clean Pd(111) surface, surface Pd atom (bonded to H and 9 Pd, and to Si of the adsorbate; 0.1 Å above the adsorbate-free surface's top heavy atom; one of 3 alike) beside reacted SiH3(NiPr2) (split into C6H14NSi (on Pd) and 3 × H (on Pd)), coverage = 0.95/nm2 by RPBE ΔSCF on r²SCAN+rVV10 geometries (remark: its lab check passed, but had no case like this; other products may be lower) => Pd 3d5/2 BE (vs. EF, one-point calibration to experiment) 335.97 eV, ΔBE(Pd 3d5/2) vs. the substrate peak 0.88 eV